{"formula": "Tl₃AsSe₃", "sg": "#160", "case": "at 3 GPa", "xc": "r²SCAN", "remark": "doubtful", "d_max from Tl to its first coordination shell [Å]": 3.934}
{"formula": "Sr₂CuTl₂O₆", "sg": "#64", "case": "-0.8% uniaxial strain along [010]", "xc": "PBEsol", "d_max from Tl to its first coordination shell [Å]": 2.106, "mean strain normal to the load axis [%]": 0.258}
{"formula": "TlInSeTe", "sg": "#46", "xc": "PBEsol", "d_max from Tl to its first coordination shell [Å]": 3.507}